First-principles data

aqueous cleavage of the Si-O bond of Si(OH)-O at a corner of the cube Si8O12, whose other corners bear H (a cluster model of SiO2) by HF with H3O⁺, 3 additional explicit water molecules, 1 M preassociated etchant, alternative associative pathway, not the lowest path found
functional: ωB97M-V/C-PCM//B3LYP-D4
remark: this method missed its lab check
Δ‡G at 25 °C (greatest increase from the reactants or any preceding local minimum): 82.8 kJ/mol

OH-terminated α-cristobalite SiO$_{2}$(101) bearing 4.9 single Si–OH groups per square nanometer, N atom (in C4H12NO3Si; bonded to 2 C and Si; accepting an H bond from O) of the adsorbed product of the step O-SiH2(NEt2)* + O3 → O-SiH(NEt2)(OOOH)* (earlier: SiH2(NEt2)2 binds at O-H and loses NEt2 as HNEt2), coverage = 0.61/nm2
functional: r2SCAN+rVV10
remark: the product may have lower forms
bond distance R(N–C): 1.48 Å
bond distance R(N–Si): 1.72 Å
d(H···A) of the H-bond accepted from O: 1.77 Å
vertical distance above the highest heavy atom of the adsorbate-free surface: 1.8 Å

homogeneous gas reaction in which Sc(CH$_{3}$)$_{2}$Cl and Al(CH$_{3}$)$_{3}$ swap ligands to yield Sc(CH$_{3}$)$_{3}$ and Al(CH$_{3}$)$_{2}$Cl
functional: collision-limit rate theory on ωB97M-V//ωB97X-D3(BJ)
remark: not checked against measurements; no saddle was found, and the real rate may be far lower; the pair may be trapped as a complex
log₁₀ of the upper-bound fraction of reactive collisions at 100 °C (infinite-pressure limit): -8.3
log₁₀ of the upper-bound fraction of reactive collisions at 200 °C (infinite-pressure limit): -6.4
log₁₀ of the upper-bound fraction of reactive collisions at 300 °C (infinite-pressure limit): -5.1
log₁₀ of the upper-bound fraction of reactive collisions at 400 °C (infinite-pressure limit): -4.2

the reaction Co(CO)3(NO)(g) + 2 SiCl4(g) + 5 H2(g) → CoSi2(s) + 3 CO(g) + 1/2 N2(g) + 8 HCl(g) + H2O(g)
functional: RPBE//rev-vdW-DF2
remark: this method missed its lab check, putting depositions too far uphill
ZPE-uncorrected reaction energy (electronic energies only): 4.48 eV
ΔG$_{rxn}$ (200 °C, each gas at 1 bar): 1.19 eV
ΔG$_{rxn}$ (300 °C, each gas at 1 bar): 0.51 eV
ΔG$_{rxn}$ (400 °C, each gas at 1 bar): -0.17 eV